First-principles data

* Y2Zn3(010) surface in Immm, No. 71: r²SCAN work function 3.80 eV
* Zr5Ga3(321) surface in I4/mcm, No. 140: r²SCAN work function 3.85 eV
* V2Cr2C3(001) surface in C2/m, No. 12, non-spin-polarized: GGA-PBEsol work function 4.05 eV
* ScPd4Au4 in I4/mmm, (411) surface: r²SCAN work function 4.75 eV
* Zr24P8H in P2, (001) surface: r2SCAN+rVV10 work function 3.41 eV
* SmNiSi3(111) surface in Cmmm, No. 65, non-spin-polarized: r²SCAN work function 3.80 eV
* Sc5HfN4(100) surface in C2/m, No. 12: r²SCAN work function 2.59 eV
* HgCd4O5 in I4/m, (100) surface: r²SCAN work function 4.90 eV
* HfCrSi in Pnma, (013) surface: r²SCAN work function 4.14 eV
* Mn2Co3Al(10-13) surface in P-3m1, No. 164: r²SCAN work function 4.46 eV
* BaAl2Si2(20-21) surface in P-3m1, No. 164: r²SCAN work function 2.89 eV
* Cu2HfIn(211) surface in Fm-3m, No. 225: r²SCAN work function 3.98 eV
* La2ScSi2 in P4/mbm, (310) surface: r2SCAN+rVV10 work function 3.23 eV
* LaPdIn4(150) surface in Cmcm, No. 63: RPBE work function 3.67 eV
* CuCrTeO6(100) surface in P4_2nm, No. 102: r2SCAN+U work function 6.77 eV
* CaPdHg5(101) surface in P4/mmm, No. 123: r²SCAN work function 3.36 eV
* MnAl12 in Im-3, (100) surface: r²SCAN work function 4.02 eV
* Pd3S2(10-14) surface in R32, No. 155: RPBE work function 5.15 eV
* SrPdCd4(112) surface in Cmcm, No. 63: r²SCAN work function 3.49 eV
* CuPtSbS2(150) surface in Cmc2_1, No. 36: r2SCAN+rVV10 work function 5.22 eV
* Heusler Ni2TaGa(110) surface, non-spin-polarized: r2SCAN+rVV10 work function 4.61 eV
* Co2TiSi in Fm-3m, (331) surface: r²SCAN work function 3.88 eV
* La3Pt4In7(112) surface in C2/m, No. 12: r2SCAN+rVV10 work function 3.92 eV
* Ni5Si2(112) surface in P4/mmm, No. 123, non-spin-polarized: r²SCAN work function 5.03 eV